Simulation summary

formula; symmetry; case; functional; remark; result
Ge/InP(110) (single adatom, bare surface); -; -; transition-state theory on r²SCAN+rVV10; this method missed its lab check on barriers; "adatom hop rate per path along the easy diffusion direction at 25 °C 2.4e+06 s⁻¹; adatom hop rate per path along the easy diffusion direction at 100 °C 4e+07 s⁻¹; adatom hop rate per path along the easy diffusion direction at 250 °C 1e+09 s⁻¹; adatom hop rate per path along the easy diffusion direction at 400 °C 5.9e+09 s⁻¹"
Ni₂Al₃; P3̄m1, no. 164; silicon atom occupying an aluminum lattice site (Si_Al), the lowest of the inequivalent sites; RPBE on r²SCAN geometries; not checked against measurements; dissolution energy of Si with elemental bulk Si and Al as reference states 0.12 eV
non-crystalline InGaZnO₄; -; "O atom (bonded to 1 In, 1 Ga and 2 Zn; 3.70 Å from the defect) at an O vacancy with one H 4.0 Å away (charge -1; as H on metal; the missing O was bonded to 1 In, 1 Ga and 1 Zn; the metals nearest to the vacant site are Ga at 1.4 Å, In at 1.7 Å, Zn at 2.2 Å, Zn at 3.3 Å and In at 3.5 Å)"; r2SCAN; "not checked against measurements; a learned potential made the glass; metals trap two of the electrons, and in HSE06 such forms are almost never as stable as charge +1; without the cell's charged background, about 0.2 eV higher per unit of positive charge; with the core hole its sign may differ"; "initial-state O 1s binding energy relative to the average for oxygen in the defect-free film 0.40 eV; initial-state O 1s core-level binding energy shift relative to the same atom in the defect-free structure -0.19 eV"
C dangling bond (backed by three Si, a C adatom on the hollow site) with added H near the interface of SiO2 on the polar faces of 4H-SiC (model 3); -; 0.4 Å into the amorphous SiO2 from interface 1, the Si face, (0001), of 4H-SiC against SiO2; HSE06; "one site in one model; this method missed its lab check"; Fermi-contact term A_iso for Si-29, atom of highest spin density, q = -1 -672.9 MHz